## Ca3NSb (Pm-3m)
PBE+D4 results
hole mass (harmonic mean over directions): 0.143 m_e